Simulation summary

Q: What does r²SCAN give for InAlBP3 (space group Cm)?
A: The electron effective mass is 0.35 m_e.

Q: What does HSE give for V3MoN4 (space group P-6m2)?
A: The theoretical electronic band gap is 0.00 eV.

Q: What does RPA@r²SCAN give for Ca2NH (space group P-3m1)?
A: The E_f is -0.73 eV per atom.

Q: What does PET-OMat-S (machine-learned potential) give for Y2HfNbSi2 (space group P-4m2) (remark: without LO-TO splitting)?
A: The highest Γ-point phonon frequency is 274 cm^-1.

Task: estimate the DD-RSH-CAM result for C2ClNO (space group P-1) (P = 3 GPa).
Answer: theoretical electronic band gap 6.67 eV

Q: What does r²SCAN give for WO2 (space group Fm-3m)?
A: The a is 4.903 Å, the theoretical density is 12.16 g/cm³ and the ⟨dNN⟩ is 2.123 Å.
As measured, WO2 (monoclinic, P21/c) has a density of 10.8 g/cm³ (298 K).

Q: What does RS-DDH give for rock-salt BaTe (space group Fm-3m) (-1.5% biaxial strain in the (001) plane)?
A: The theoretical minimum direct energy gap is 2.866 eV.

Q: What does PBEsol+DMFT give for Rh2CdHg3 (space group Cmmm)?
A: The max. long-lived d moment (PM state) is 0.043 μ_B, the maximum instantaneous local moment of a d shell is 1.065 μ_B and the quasiparticle mass renormalization is 1.139.